Task: estimate the r2SCAN meta-GGA result for Zr$_2$CoIrAs$_2$ (zirconium cobalt iridium arsenide) (Pm, #6).
Answer: average QTAIM charge of Zr 1.65 e, average QTAIM charge of Co -0.65 e, average QTAIM charge of Ir -1.27 e and average QTAIM charge of As -0.69 e

Task: estimate the r2SCAN meta-GGA result for ScTiAs (scandium titanium arsenide) (I4/mmm, #139).
Answer: highest spin moment in any atom-centred sphere 0.61 μ_B